Calculated properties

Within hybrid DFT (HSE06), Y4Al4O11 [P1] is found to have a theoretical least direct gap of 3.01 eV and a theoretical band gap with spin-orbit coupling of 2.77 eV. A (130) slab of calcium cadmium phosphide (Ca2CdP2) [Cmc2_1, no. 36] was studied in r2SCAN+rVV10, where its surface energy equals 0.9 J/m2. Within r2SCAN+rVV10, Nb3Te4 [P63/m] is found to have an elongation of the equilibrium shape of 1.29, a flatness of the equilibrium shape of 1, a share of the equilibrium shape on its main form of face of 45 %, a mean surface energy of the equilibrium shape of 0.723 J/m², a formation energy of a 5 nm particle of -0.411 eV per atom and a sphericity of the equilibrium shape of 0.94. Within G0W0 from r2SCAN (with r2SCAN's spin-orbit coupling added), ordered W0.5Mo0.5O3 [Amm2, no. 38] is found to have a theoretical least direct gap by G0W0 with spin-orbit coupling of 3.07 eV and a theoretical excess of the least direct gap over the band gap by G0W0 with spin-orbit coupling of 0.14 eV. calcium rhodium silicide (Ca2Rh3Si) [R-3m, no. 166] was studied in DFT (r2SCAN), where its shear modulus equals 56 GPa and its Young's modulus equals 147 GPa. A (010) slab of Sc4Sb3S [Cmmm, no. 65] was studied in r2SCAN+rVV10, where its surface energy equals 0.7 J/m2. HfCu4Au intermetallic [F-43m, no. 216] was studied in DFT (r2SCAN), where its surface energy of the lowest termination of the easiest face equals 1.74 J/m² and its work function of the lowest termination of the easiest face equals 4.21 eV. Within r2SCAN+D4, Ge2Te [Cmcm, no. 63] is found to have a barrier to sliding of 6.45 meV/Å² and a barrier to sliding, at the harder gap if there are two of 6.45 meV/Å².